DFT results

According to ωB97X-D3(BJ), the pre-reaction complex of the gas-phase protolysis Rh(OH)2Cl + H2O → Rh(OH)3 + HCl (singlet) has a distance between the Rh and Cl atoms whose bond is broken in the reaction of 2.23 angstrom, a Rh–Cl Mayer BO (bond cleaved in the reaction) of 0.94, a distance between the H and O atoms whose bond is broken in the reaction of 0.97 angstrom, a H–O Mayer BO (bond cleaved in the reaction) of 0.95, a d(Rh–O) for the bond formed by the reaction of 2.17 angstrom and a MBO of the Rh–O bond that forms in the reaction of 0.40.